DFT results

With vdW-DF-cx, we obtain for a film with its surfaces parallel to the (100) planes of HfZrTa₂Si₂ (ca. 8 Å thick, outermost tantalum exchanged for vanadium) a workfunction of 3.7 eV.
With PBEsol, we obtain for the (001) surface of Ni6AuZn5 (space group P2/m) (6.2 Å film) (remark: doubtful: the cell's symmetry or starting geometry may have kept it from a lower structure) a workfunction of 4.9 eV.
With r2SCAN, we obtain for a (010)-oriented Sr₂PtZn surface (space group No. 38) (6.7 Å slab) a workfunction of 3.1 eV.
With r2SCAN, we obtain for a (110)-oriented Ag₈In₂Sn surface (space group No. 12) (8.1 Å slab) a workfunction of 4.1 eV.
With AM05, we obtain for a (11-20)-oriented BaSr₂Ca₄ surface (space group No. 156) (4.0 Å slab) a workfunction of 1.2 eV.
With optB88-vdW, we obtain for a sheet of ScHf3Te8 (space group C2/m) (2 layers) (remark: doubtful) a workfunction of 5.4 eV.
With PBEsol, we obtain for a (010)-oriented Ca₅LaN₄ surface (space group No. 12) (5.4 Å slab) a workfunction of 2.3 eV.
With PBEsol, we obtain for a (10-11)-oriented Ca₂Y₂Au₃ surface (space group No. 166) (8.5 Å slab) a workfunction of 2.9 eV.
With PBEsol, we obtain for a (010) film of Ta2NbAsP2 (about 15 Å thick ({10-10} on the underlying hexagonal axes), with Mo for the outermost Ta) a workfunction of 4.5 eV.
With rev-vdW-DF2, we obtain for the (11-20) surface of Mg2RhSi (space group P63/mmc) (10.4 Å film) a workfunction of 4.4 eV.
With optPBE-vdW, we obtain for the (001) surface of TaPd2 (space group I4/mmm) (8.4 Å film) a workfunction of 5.2 eV.
Calculations on the (100) surface of Cu2Zn3 (space group Fdd2) (8.7 Å film) with r2SCAN yield a workfunction of 4.6 eV.
With HSE06, we obtain for the (001) surface of CaIrGaAl (space group C2/m) (21.3 Å film) a workfunction of 3.8 eV.
Calculations on the (10-10) surface of Fe7GaAl4 (space group P-3m1) (7.0 Å film) with LDA (remark: doubtful: the cells may differ in a second way, such as a distortion that only some of them made, so their differences needn't come from the stated change) yield a workfunction of 4.4 eV.
With r2SCAN, we obtain for the (100) surface of Ta5Mo (space group C2/m) (4.9 Å film) a workfunction of 3.7 eV.
Calculations on a (100)-oriented Hf₂AlSi₂ surface (space group No. 71) (5.7 Å slab) with PBEsol yield a workfunction of 4.4 eV.
Calculations on a (10-10)-oriented Hf₅In surface (space group No. 189) (18.8 Å slab) with LDA yield a workfunction of 2.9 eV.
Calculations on the (100) surface of AgIn8 (space group I4/mmm) (19.6 Å film) with LDA yield a workfunction of 4.1 eV.
With vdW-DF, we obtain for a (101)-oriented ScZr₂Zn₃ surface (space group No. 123) (12.4 Å slab) a workfunction of 2.8 eV.
With PBEsol, we obtain for a film with its surfaces parallel to the (110) planes of Sr₂MgZn (~14 Å thick, indexed on the ordered crystal's axes, outermost Zn replaced by Cd) a workfunction of 2.8 eV.
With optB88-vdW, we obtain for a film with its surfaces parallel to the (010) planes of Ru₂Si (ca. 8 Å thick, outermost ruthenium exchanged for tungsten) a workfunction of 4.7 eV.
Calculations on a (100)-oriented HoAu₂Si₂ surface (space group No. 139) (8.5 Å slab) with PBEsol yield a workfunction of 4.3 eV.
With PBEsol, we obtain for a film with its surfaces parallel to the (100) planes of Fe₂RhAu (film thickness ca. 8 Å, Miller indices {110} in the underlying tetragonal lattice, Ni substitution at the outermost Au positions) a workfunction of 4.6 eV.
With HSE06, we obtain for a (110)-oriented AuAgIn surface (space group No. 107) (4.5 Å slab) (remark: doubtful) a workfunction of 4.2 eV.
Calculations on a (110)-oriented MgYPt₂ surface (space group No. 123) (9.8 Å slab) with HSE12+SOC yield a workfunction of 3.7 eV.
Calculations on a film with its surfaces parallel to the (0001) planes of Mn₂Ga₂Si (~10 Å thick, indexed on the ordered crystal's axes, outermost Ga replaced by In) with HSEsol (remark: doubtful) yield a workfunction of 4.4 eV.
Calculations on a (010)-oriented Hf₂Ta₃Si₄ surface (space group No. 14) (10.2 Å slab) with PBEsol yield a workfunction of 3.8 eV.
With HISS, we obtain for the (100) surface of Ir5Rh4 (space group I4/mmm) (8.1 Å film) a workfunction of 4.4 eV.
Calculations on a two-dimensional (2D) nanosheet of HfZrNbS₆ (space group No. 149) (1-layer) with r2SCAN yield a workfunction of 5.5 eV.
Calculations on a (10-10)-oriented KSrBi surface (space group No. 194) (20.4 Å slab) with WC yield a workfunction of 3.1 eV.
With LDA, we obtain for a (100)-oriented RhPd₃ surface (space group No. 139) (5.8 Å slab) (remark: doubtful) a workfunction of 5.3 eV.
Calculations on a film with its surfaces parallel to the (11-20) planes of NiSn (ca. 14 Å thick, outermost tin exchanged for germanium) with PBEsol yield a workfunction of 4.6 eV.